DFT results

## superlattice of alternating rutile TiO2 and SnO2 layers in the (100) orientation, 3:3 cation layers per repeat, no external stress
PBEsol results
remark: not checked against measurements
energy relative to 0.5 rutile TiO2 + 0.5 rutile SnO2: 69.8 meV per formula unit